Simulation summary

| formula | case | functional | remark | result |
|---|---|---|---|---|
| bare Ru(0001) | reaction Ti(NMe2)4 → C8H23N4Ti* + H* (by C-H scission; Ti(NMe2)4 = tetrakis(dimethylamido)titanium) at a full inhibitor layer of aniline (bound by aniline → C6H6N* + ½ H2; 1.9 per nm²), less one molecule per cell,, 1.57 nm² cell, gas at 10 Pa | transition-state theory on optB88-vdW//r2SCAN+rVV10 | not checked against measurements; with estimated vibrations | log10 of net reaction events per site per second at 150 °C, disregarding competing reactions 4.2; log10 of net reaction events per site per second at 250 °C, disregarding competing reactions 4.2; log10 of net reaction events per site per second at 350 °C, disregarding competing reactions 4.1 |
| clean Mo(110) surface | reaction AlEt3 → AlEt2* + Et* (AlEt3 = triethylaluminium), 1.12 nm² supercell, gas pressure 10 Pa | transition-state theory on rev-vdW-DF2//r2SCAN+rVV10 | this method missed its lab check on sticking probabilities | log10 of net reaction events per site per second at 150 °C, disregarding competing reactions 4.4; log10 of net reaction events per site per second at 250 °C, disregarding competing reactions 4.3; log10 of net reaction events per site per second at 350 °C, disregarding competing reactions 4.1; log10 of net reaction events per site per second at 450 °C, disregarding competing reactions 3.7 |
| amorphous SiO₂ with 4.1 OH/nm² | reaction C5H15N2OSi* + H* → C5H16N2OSi at a full inhibitor layer of tris(dimethylamino)(methyl)silane (bound by SiMe(NMe2)3 + H* → SiC5H15N2* + C2H7N; 1.4 per nm²), 1.45 nm² periodic slab model | transition-state theory on optB88-vdW//r2SCAN+rVV10 | r2SCAN+rVV10 missed its lab check on layers' densities and losses; no saddle was found; one patch of a glass that a learned potential made; the slab has a lower form; with estimated vibrations | log10 of net reaction events per site per second at 150 °C, disregarding competing reactions -40.8; log10 of net reaction events per site per second at 250 °C, disregarding competing reactions -29.2; log10 of net reaction events per site per second at 350 °C, disregarding competing reactions -21.3; log10 of net reaction events per site per second at 450 °C, disregarding competing reactions -15.7 |
| amorphous HfO₂ with 6.7 OH/nm² | reaction O-H* + HfCp(NMe2)3 → O-Hf(C5H5)(NMe2)2* + HNMe2 (HfCp(NMe2)3 = (cyclopentadienyl)tris(dimethylamido)hafnium) at a full inhibitor layer of (dimethylamino)trimethylsilane (bound by SiMe3(NMe2) + H* → SiC3H9* + C2H7N; 2.5 per nm²), less one molecule per cell,, 1.19 nm² supercell, gas pressure 10 Pa | transition-state theory on HSE06-D3(BJ)//r2SCAN+rVV10 | not checked against measurements; one patch of a glass that a learned potential made; with estimated vibrations | log10 of net reaction events per site per second at 150 °C, disregarding competing reactions -1.6; log10 of net reaction events per site per second at 250 °C, disregarding competing reactions -2.6; log10 of net reaction events per site per second at 350 °C, disregarding competing reactions -3.4 |
| Cu₂O(100) slab with 5.6 bridge-bonded OH per nm² (native Cu oxide model) | reaction Hf(NMe2)4 → Hf(NMe2)3* + NMe2* (Hf(NMe2)4 = tetrakis(dimethylamido)hafnium) at a full inhibitor layer of bis(dimethylamino)dimethylsilane (bound by SiMe2(NMe2)2 + H* → SiC4H12N* + C2H7N; 1.4 per nm²), less one molecule per cell,, 1.43 nm² supercell, gas pressure 10 Pa | transition-state theory on rev-vdW-DF2//r2SCAN+rVV10 | not checked against measurements; from a constrained structure, not a true saddle; in the adsorbed product the ligand only bridges to the surface; the product can fall back, so it assumes a further step that takes 1 s; with estimated vibrations | log10 of net reaction events per site per second at 150 °C, disregarding competing reactions -6.7; log10 of net reaction events per site per second at 250 °C, disregarding competing reactions -8.9; log10 of net reaction events per site per second at 350 °C, disregarding competing reactions -10.4 |
| amorphous Al₂O₃ with 7.2 OH/nm² | reaction [C4H4N]* + MoCl5 → Cl* + [C4H4N]MoCl4 at a full inhibitor layer of pyrrole (bound by pyrrole + OH* → C4H4N* + H2O; 2.7 per nm²), less one molecule per cell,, 1.11 nm² supercell, gas pressure 10 Pa | transition-state theory on HSE06-D3(BJ)//r2SCAN+rVV10 | not checked against measurements; from a constrained structure, not a true saddle; in the adsorbed product the ligand only bridges to the surface; its electronic state is in doubt; one patch of a glass that a learned potential made; the slab has a lower form; with estimated vibrations | log10 of net reaction events per site per second at 250 °C, disregarding competing reactions 3.3; log10 of net reaction events per site per second at 400 °C, disregarding competing reactions 4.1; log10 of net reaction events per site per second at 550 °C, disregarding competing reactions 4.0 |
| clean Cu(111) surface | reaction Hf(OtBu)4 → Hf(OtBu)3* + OtBu* (Hf(OtBu)4 = tetrakis(tert-butoxo)hafnium) at a full inhibitor layer of aniline (bound by aniline → C6H6N* + ½ H2; 5.4 per nm²), less one molecule per cell,, 1.48 nm² supercell, gas pressure 10 Pa | transition-state theory on rev-vdW-DF2//r2SCAN+rVV10 | not checked against measurements; a surface atom is drawn up, over an unknown barrier; from a constrained structure, not a true saddle; the final products' energy is unknown; the inhibitors move aside, over an unknown barrier; with estimated vibrations | log10 of net reaction events per site per second at 150 °C, disregarding competing reactions -45.0; log10 of net reaction events per site per second at 250 °C, disregarding competing reactions -37.3; log10 of net reaction events per site per second at 350 °C, disregarding competing reactions -32.0 |
| clean W(110) surface | reaction [C4H10O3P]H* + HfCp(NMe2)3 → [C4H10O3P]Hf(C5H5)(NMe2)2* + HNMe2 (HfCp(NMe2)3 = (cyclopentadienyl)tris(dimethylamido)hafnium) at a full inhibitor layer of butylphosphonic acid (bound by BuPO3H2 → PC4H10O3* + ½ H2; 5.4 per nm²), less one molecule per cell,, 1.48 nm² supercell, gas pressure 10 Pa | transition-state theory on r2SCAN+rVV10 | not checked against measurements; a higher saddle may lie on the way; a product has no bond to the surface, and might desorb; an unconfirmed saddle; the reference layer relaxed to a lower form; the separated products may be too high; with estimated vibrations | log10 of net reaction events per site per second at 150 °C, disregarding competing reactions -15.3; log10 of net reaction events per site per second at 250 °C, disregarding competing reactions -13.7; log10 of net reaction events per site per second at 350 °C, disregarding competing reactions -12.7 |
| Cl-passivated Si(100)-2×1 with each dimer atom bonded to one Cl | reaction BuSH → SBu* + H* (by S-H scission, opening one of the surface's Si-Si bonds; BuSH = butanethiol), 1.18 nm² supercell, gas pressure 10 Pa | transition-state theory on rev-vdW-DF2//r2SCAN+rVV10 | this method missed its lab check on sticking probabilities; the product can fall back, so it assumes a further step that takes 1 s; with estimated vibrations | log10 of net reaction events per site per second at 150 °C, disregarding competing reactions -15.8; log10 of net reaction events per site per second at 250 °C, disregarding competing reactions -15.5; log10 of net reaction events per site per second at 350 °C, disregarding competing reactions -15.4; log10 of net reaction events per site per second at 450 °C, disregarding competing reactions -15.3 |
| amorphous Si3N4 with 4.3 NH2 and 4.3 NH per nm² | reaction N-H* + Ta(NtBu)(NMe2)3 → N-Ta(NtBu)(NMe2)2* + HNMe2 (Ta(NtBu)(NMe2)3 = (tert-butylimido)tris(dimethylamido)tantalum), 1.16 nm² cell, gas at 10 Pa | transition-state theory on ωB97M-V//r2SCAN+rVV10 | r2SCAN+rVV10 missed its lab check on sticking probabilities; crowded by its periodic images; its edge-sharing tetrahedra may be unusually reactive; one patch of a glass that a learned potential made; the slab has a lower form | log10 of net reaction events per site per second at 150 °C, disregarding competing reactions 3.5; log10 of net reaction events per site per second at 250 °C, disregarding competing reactions 2.1; log10 of net reaction events per site per second at 350 °C, disregarding competing reactions 1.1; log10 of net reaction events per site per second at 450 °C, disregarding competing reactions 0.4 |
| hydroxylated ZrO₂(-111) in the monoclinic phase, with 4.5 bridging OH/nm² | reaction Mo(MeCp)(CO)2(NO) → Mo(MeCp)(CO)(NO)* + CO (Mo(MeCp)(CO)2(NO) = dicarbonyl(methylcyclopentadienyl)(nitrosyl)molybdenum), 1.33 nm² supercell, gas pressure 10 Pa | transition-state theory on optB88-vdW//r2SCAN+rVV10 | r2SCAN+rVV10 missed its lab check on sticking probabilities; a lower path may exist | log10 of net reaction events per site per second at 150 °C, disregarding competing reactions -1.3; log10 of net reaction events per site per second at 250 °C, disregarding competing reactions -1.5; log10 of net reaction events per site per second at 350 °C, disregarding competing reactions -1.6; log10 of net reaction events per site per second at 450 °C, disregarding competing reactions -1.6 |
| a-WO₃ surface (4.1 OH nm⁻²) representing the native oxide of tungsten | reaction [C4H10O3P]* + Ru(tmm)(CO)3 → [C4H10O3P]Ru(tmm)(CO)2* + CO (Ru(tmm)(CO)3 = tricarbonyl(trimethylenemethane)ruthenium) at a full inhibitor layer of butylphosphonic acid (bound by BuPO3H2 + OH* → PC4H10O3* + H2O; 1.4 per nm²), less one molecule per cell,, 1.46 nm² supercell, gas pressure 10 Pa | transition-state theory on optB88-vdW//r2SCAN+rVV10 | not checked against measurements; an unconfirmed saddle; one patch of a glass that a learned potential made; with estimated vibrations | log10 of net reaction events per site per second at 150 °C, disregarding competing reactions -16.1; log10 of net reaction events per site per second at 250 °C, disregarding competing reactions -13.2; log10 of net reaction events per site per second at 350 °C, disregarding competing reactions -11.1 |
| bare TiN(100) | reaction Mo(PhEt)2 → Mo(PhEt)* + PhEt* (Mo(PhEt)2 = bis(ethylbenzene)molybdenum) at a full inhibitor layer of butylphosphonic acid (bound by BuPO3H2 → PC4H10O3* + ½ H2; 5.6 per nm²), less one molecule per cell,, 1.78 nm² cell, gas at 10 Pa | transition-state theory on rev-vdW-DF2//r2SCAN+rVV10 | not checked against measurements; a structure isn't fully relaxed; a surface atom is drawn up, over an unknown barrier; from a constrained structure, not a true saddle; its electronic state is in doubt; the final products' energy is unknown; the top may be a constrained point on the way into the layer; with estimated vibrations | log10 of net reaction events per site per second at 150 °C, disregarding competing reactions -97.2; log10 of net reaction events per site per second at 250 °C, disregarding competing reactions -79.0; log10 of net reaction events per site per second at 350 °C, disregarding competing reactions -66.6 |
| H-terminated 4H-SiC(0001) (one H per surface Si atom) | reaction Si-H* + SiMe3(NMe2) → Si-NMe2* + SiHMe3 (SiMe3(NMe2) = (dimethylamino)trimethylsilane), 0.98 nm² supercell, gas pressure 10 Pa | transition-state theory on rev-vdW-DF2//r2SCAN+rVV10 | this method missed its lab check on sticking probabilities; on the hexagonally stacked one of this polytype's two terraces; with estimated vibrations | log10 of net reaction events per site per second at 150 °C, disregarding competing reactions -39.2; log10 of net reaction events per site per second at 250 °C, disregarding competing reactions -32.2; log10 of net reaction events per site per second at 350 °C, disregarding competing reactions -27.4; log10 of net reaction events per site per second at 450 °C, disregarding competing reactions -24.0 |
| clean (001) surface of C54-type TiSi₂ | reaction BuPO3H2 → C4H10O3P* + H* (by C-H scission; BuPO3H2 = butylphosphonic acid), 1.57 nm² supercell, gas pressure 10 Pa | transition-state theory on optB88-vdW//r2SCAN+rVV10 | r2SCAN+rVV10 missed its lab check on sticking probabilities; assumes that the H is carried off; other bonds change too; the slab has a lower form; with estimated vibrations | log10 of net reaction events per site per second at 150 °C, disregarding competing reactions -1.3; log10 of net reaction events per site per second at 250 °C, disregarding competing reactions 1.6; log10 of net reaction events per site per second at 350 °C, disregarding competing reactions 3.5; log10 of net reaction events per site per second at 450 °C, disregarding competing reactions 4.1 |
| amorphous MoO3 with 4.1 OH per nm² (a model of molybdenum's native oxide) | reaction [C2H5O]* + Hf(NMe2)4 → NMe2* + [C2H5O]Hf(NMe2)3 (Hf(NMe2)4 = tetrakis(dimethylamido)hafnium) at a full inhibitor layer of ethanol (bound by EtOH + OH* → C2H5O* + H2O; 3.4 per nm²), 1.46 nm² cell, gas at 10 Pa | transition-state theory on optB88-vdW//r2SCAN+rVV10 | not checked against measurements; from a constrained structure, not a true saddle; its electronic state is in doubt; one patch of a glass that a learned potential made; with estimated vibrations | log10 of net reaction events per site per second at 150 °C, disregarding competing reactions 4.1; log10 of net reaction events per site per second at 250 °C, disregarding competing reactions 4.1; log10 of net reaction events per site per second at 350 °C, disregarding competing reactions 4.0 |